Calculations on a neutral Te atom on Si's site in clean Si(001)-2x1, As top layer (slab model with a 2.36 nm² lateral cell) with HSE06-D3(BJ)//r2SCAN+rVV10 (remark: r2SCAN+rVV10 missed its lab check; includes a rearrangement of the surface; its electronic state is in doubt) yield a segregation energy from the ninth to the fourth atomic layer (between the dimer rows), negative if favourable of -0.35 eV.